{"compound": "AlRuTi₄C₂", "space_group": "P-6m2, No. 187", "system": "in the unit cell of Zr₄RuAlC₂", "method": "HSE12s", "remark": "doubtful: this method may have relaxed the cell to another structure than the given one", "electronic DOS in a window of about ±0.2 eV centered on the Fermi energy [states/eV per atom]": 0.495}
{"compound": "La3GaO", "space_group": "P4/mmm", "method": "LAK", "electronic DOS in a window of about ±0.2 eV centered on the Fermi energy [states/eV per atom]": 0.950}